First-principles data

With transition-state theory on PBE0-D3(BJ) on r²SCAN+rVV10 geometries, we obtain for one N2 molecule in MgSiO3 with an amorphous structure (remark: not checked against measurements; a learned potential made the glass; uncertain by an order of magnitude or more; a real film may be far more permeable; in some cells a lower path may be missing, or the top is approximate, as no saddle converged, or counted from a lower form of the glass, or one of the path's saddles is unconfirmed, so the barrier may be too low) a log10 permeability in mol/(m s Pa) at 25 °C (dilute-gas limit, median of 5 cells) of -69.9, a log10 permeability in mol/(m s Pa) at 200 °C (dilute-gas limit, median of 5 cells) of -50.0, a log10 permeability in mol/(m s Pa) at 400 °C (dilute-gas limit, median of 5 cells) of -39.8 and a log10 permeability in mol/(m s Pa) at 900 °C (dilute-gas limit, median of 5 cells) of -29.4. Calculations on one H2O molecule in Hf2Si2O5N2 with an amorphous structure with transition-state theory on rev-vdW-DF2 on r²SCAN+rVV10 geometries (remark: not checked against measurements; a learned potential made the glass; for the intact gas, which may also react with the glass; may be too low, as a cell with no path isn't counted; uncertain by an order of magnitude or more; a real film may be far more permeable; in some cells the gas reacts beyond the saddle, or a lower path may be missing) yield a log10 permeability in mol/(m s Pa) at 200 °C (dilute-gas limit, median of 4 cells) of -37.1, a log10 permeability in mol/(m s Pa) at 400 °C (dilute-gas limit, median of 4 cells) of -30.9 and a log10 permeability in mol/(m s Pa) at 900 °C (dilute-gas limit, median of 4 cells) of -24.6. With transition-state theory on r²SCAN+rVV10, we obtain for one triplet O2 molecule in amorphous SiO_x (x = 1.5) in a supercell of composition Si44O66 (at one cell's bottleneck, in a ring of 6 Si and 6 O atoms, centred 1.99 Å from the nearest atom of the undisturbed glass, closest contact O to O 2.37 Å) (remark: not checked against measurements; the glass is a bond-switching model; the search can miss sites where the gas takes an electron or reacts; uncertain by an order of magnitude or more; a real film may be far more permeable) a log₁₀ gas permeability in mol·m/(m²·s·Pa), that cell, dilute limit, 25 °C of -34.5, a log₁₀ gas permeability in mol·m/(m²·s·Pa), that cell, dilute limit, 200 °C of -27.5, a log₁₀ gas permeability in mol·m/(m²·s·Pa), that cell, dilute limit, 400 °C of -23.8 and a log₁₀ gas permeability in mol·m/(m²·s·Pa), that cell, dilute limit, 900 °C of -20.0. Calculations on one triplet O2 molecule in As2Se3 with an amorphous structure with transition-state theory on r²SCAN on r²SCAN+rVV10 geometries (remark: not checked against measurements; a learned potential made the glass; the search can miss sites where the gas takes an electron or reacts; uncertain by an order of magnitude or more; a real film may be far more permeable; in some cells a lower path may be missing, or the top is approximate, as no saddle converged, or what the saddle joins is unconfirmed, or the barrier is only a lower bound for its path, or one of the path's saddles is unconfirmed, so the barrier may be too low) yield a log10 permeability in mol/(m s Pa) at 25 °C (dilute-gas limit, median of 5 cells) of -31.0, a log10 permeability in mol/(m s Pa) at 200 °C (dilute-gas limit, median of 5 cells) of -25.0 and a log10 permeability in mol/(m s Pa) at 400 °C (dilute-gas limit, median of 5 cells) of -21.9. Calculations on one CO2 molecule in amorphous TiSi2O6 (at one cell's bottleneck, in a ring of 2 Ti, 4 Si and 6 O atoms, centred 2.3 Å from the nearest atom of the undisturbed glass, closest contact C to O 2.51 Å) with transition-state theory on r²SCAN+rVV10 (remark: not checked against measurements; a learned potential made the glass; bonds of the glass change; for the intact gas, which may also react with the glass; uncertain by an order of magnitude or more; a real film may be far more permeable) yield a log₁₀ gas permeability in mol·m/(m²·s·Pa), that cell, dilute limit, 200 °C of -23.9, a log₁₀ gas permeability in mol·m/(m²·s·Pa), that cell, dilute limit, 400 °C of -21.5 and a log₁₀ gas permeability in mol·m/(m²·s·Pa), that cell, dilute limit, 900 °C of -18.9.